Q: What does GGA-PBE give for Mo5Nb2 in Fmmm (+2% strain applied along the [100] axis)?
A: The electronic DOS in a window of about ±0.2 eV centered on the Fermi energy is 0.535 states/eV per atom.

Task: estimate the LDA result for Pb3Se2Te in Immm (-0.8% strain applied along the [010] axis) (remark: doubtful).
Answer: electron effective mass 0.13 m₀

Q: What does LDA give for GeBiSb3Te7 in P3m1?
A: The mean atomic volume is 30.7 Å^3/atom.

Q: What does LDA give for antiperovskite ZnNi3C?
A: The heat of formation is -0.10 eV/atom.